CBr3F [Pnma], at 6 GPa
functional: r2SCAN+D3(BJ)
mean atomic volume: 20.0 Å³/atom

VFeCoGa [F-43m], +0.8% uniaxial strain parallel to [001]
functional: SevenNet-l3i5 (machine-learned potential)
mean atomic volume: 11.9 Å³/atom

Zr2WMo [P4mm]
functional: MACE-MPA-0 (machine-learned potential)
c44: 53.97 GPa
ν (Hill average): 0.359
longitudinal sound velocity vl (polycrystalline): 4.649 km s⁻¹
S-wave velocity of the polycrystalline material: 2.178 km s⁻¹
Debye characteristic temperature from elastic data: 272.6 K

CaPdCl6 [R-3m], same cell size and shape as SrPdCl6
functional: HSE06+D3
remark: doubtful: it relaxed to a cell whose proportions differ from the given one's by over 8%
calculated electronic band gap: 2.03 eV